Simulation summary

orthorhombic In7NP3As3 in Imm2 by GFN1-xTB (tight binding) => atomic volume 25.4 Å³ per atom
K2TaNbO6 in P4/mmm, at 15 GPa by DFT-LDA => atomic volume 11.6 Å³ per atom
monoclinic SbP4TaO10 in Pc, -0.5% biaxial strain in the (010) plane by DFT (PBE) => atomic volume 15.3 Å³ per atom
La2Ir2Ga3Sb3 in Cm, +1% biaxial strain in the (001) plane by DFT (PBE) => atomic volume 23.5 Å³ per atom
tetragonal FePt2Ni in P4/mmm, -2% uniaxial strain along [001] by DFT (PBEsol) => atomic volume 13.1 Å³ per atom
orthorhombic KInCu2O4 in Amm2 by DFT (PBEsol) => atomic volume 12.8 Å³ per atom
MnCoPt3Ni3 in P-4m2 by DFT-LDA => atomic volume 12.3 Å³ per atom
monoclinic InGa5S6 in Cm by PET-MAD-S 1.6+D3(BJ) (machine-learned potential) => atomic volume 22.1 Å³ per atom
monoclinic TaAs2 in C2/m by PW91 => atomic volume 18.4 Å³ per atom
tetragonal AgCu2AuSn2 in I4mm by PET-OMat-S (machine-learned potential) => atomic volume 18.7 Å³ per atom
CoNiGeSi in P21, +3.6% uniaxial strain along [010] by DFT-LDA => atomic volume 11.3 Å³ per atom
orthorhombic Sr2HfTiO6 in Pmm2 by PET-OMat-S (machine-learned potential) => atomic volume 13.4 Å³ per atom